DFT results

With DD-PBE0 on HSE06 geometries, we obtain for Tc incorporated on the Al sublattice in α-alumina (charge -1, spin 1/2, about C3 symmetry, nucleus: O with 3 Al at 1.79 to 1.92 Å and 1 Tc at 2.07 Å, 2.07 Å from the atom with the most spin, mean of 3 alike) an isotropic ¹⁷O HFCC of -2.30 MHz, an anisotropic ¹⁷O hyperfine coupling constant b (A∥ = a + 2b) of -3.28 MHz, a nuclear quadrupole coupling constant of ¹⁷O of 2.19 MHz and a N↑ − N↓ in the atom's Voronoi cell of 0.025 electrons.
With DD-PBE0 on HSE06 geometries, we obtain for Y incorporated on the Hf sublattice paired with a vacancy on the O sublattice in tetragonal hafnium silicate (space group I41/amd) (charge 0, spin 1/2, about Cs symmetry, nucleus: O with 1 Si at 1.62 Å and 2 Hf at 2.13 to 2.29 Å, 1.62 Å from the atom with the most spin, mean of 2 alike) (remark: this charge is never the stable one) an isotropic ¹⁷O HFCC of -31.8 MHz, an anisotropic ¹⁷O hyperfine coupling constant b (A∥ = a + 2b) of -9.78 MHz, a nuclear quadrupole coupling constant of ¹⁷O of -3.07 MHz and a N↑ − N↓ in the atom's Voronoi cell of 0.057 electrons.
With PBEsol on HSE06 geometries, we obtain for Pd incorporated on the Zn sublattice in wurtzite zinc oxide (charge 0, spin 1, about Cs symmetry, nucleus: O with 4 Zn at 1.97 to 1.99 Å, 5.11 Å from the atom with the most spin, mean of 3 alike) an isotropic ¹⁷O HFCC of -1.90 MHz, an anisotropic ¹⁷O hyperfine coupling constant b (A∥ = a + 2b) of -0.59 MHz, a nuclear quadrupole coupling constant of ¹⁷O of 0.14 MHz and a N↑ − N↓ in the atom's Voronoi cell of 0.007 electrons.
With PBEsol on HSE06 geometries, we obtain for Y incorporated on the Ti sublattice paired with Y incorporated on the Ti sublattice in anatase (titanium dioxide) (charge -1, spin 1/2, about C1 symmetry, nucleus: O with 3 Ti at 1.91 to 1.99 Å, 2.6 Å from the atom with the most spin) an isotropic ¹⁷O HFCC of -10.4 MHz, an anisotropic ¹⁷O hyperfine coupling constant b (A∥ = a + 2b) of -12.2 MHz and a N↑ − N↓ in the atom's Voronoi cell of 0.077 electrons.
With PBEsol on HSE06 geometries, we obtain for S on a lattice site paired with an interstitial O atom in diamond-cubic germanium (at the measured lattice, charge +1, spin 1/2, about C1 symmetry, nucleus: O with 2 Ge at 1.76 to 1.80 Å, part of the defect, 3.68 Å from the atom with the most spin) an isotropic ¹⁷O HFCC of -2.78 MHz, an anisotropic ¹⁷O hyperfine coupling constant b (A∥ = a + 2b) of -0.59 MHz, a nuclear quadrupole coupling constant of ¹⁷O of -6.53 MHz and a N↑ − N↓ in the atom's Voronoi cell of 0.006 electrons.
With r2SCAN on HSE06 geometries, we obtain for Ba incorporated on the Hf sublattice paired with Sn incorporated on the Hf sublattice in m-hafnium oxide (charge -1, spin 1/2, about C1 symmetry, nucleus: O with 3 Hf at 2.05 to 2.11 Å, 2.61 Å from the atom with the most spin) (remark: in a test radical the isotropic part was over 25% off the all-electron value) an isotropic ¹⁷O HFCC of -9.72 MHz and an anisotropic ¹⁷O hyperfine coupling constant b (A∥ = a + 2b) of -5.56 MHz.
Calculations on F incorporated on the O sublattice paired with Y incorporated on the Hf sublattice in ordered Hf0.5Zr0.5O2 (space group Pc) (polar orthorhombic phase, Hf and Zr in alternate (001) planes, charge +1, spin 1/2, on the O site with 2 Hf and 1 Zr at a mean 2.11 Å, about C1 symmetry, nucleus: O with 2 Zr at 2.05 to 2.35 Å, 1 Hf at 2.14 Å and 1 O at 2.35 Å, 2.35 Å from the atom with the most spin) with DD-PBE0 on HSE06 geometries (remark: a lower, rearranged state exists) yield an isotropic ¹⁷O HFCC of -36.5 MHz, an anisotropic ¹⁷O hyperfine coupling constant b (A∥ = a + 2b) of -52.2 MHz, a nuclear quadrupole coupling constant of ¹⁷O of -5.26 MHz and a N↑ − N↓ in the atom's Voronoi cell of 0.322 electrons.
With HSE, we obtain for F incorporated on the O sublattice paired with Sc incorporated on the Zr sublattice in monoclinic zirconia (charge +1, spin 1/2, on the O site with 3 Zr at a mean 2.09 Å, about C1 symmetry, nucleus: O with 3 Zr at 2.06 to 2.15 Å, 2.72 Å from the atom with the most spin) an isotropic ¹⁷O HFCC of -4.71 MHz, an anisotropic ¹⁷O hyperfine coupling constant b (A∥ = a + 2b) of -6.64 MHz, a nuclear quadrupole coupling constant of ¹⁷O of 0.72 MHz, an electric field gradient asymmetry parameter of 0.84, a N↑ − N↓ in the atom's Voronoi cell of 0.037 electrons and a PAW-sphere s spin population of the atom of 0.001 electrons.